rutile germanium oxide (P4$_2$/mnm), missing Ge atom, charge -1, spin 1/2, about Cs symmetry, nucleus: Ge with 6 O at 1.77 to 1.96 Å, 3.48 Å from the atom with the most spin, mean of 2 alike
functional: hybrid DFT (HSE06)
remark: the state is in doubt; the isotropic part lacks core polarization
isotropic ⁷³Ge hyperfine constant: -0.58 MHz
b(⁷³Ge) (hyperfine tensor with A∥ = a + 2b): -0.11 MHz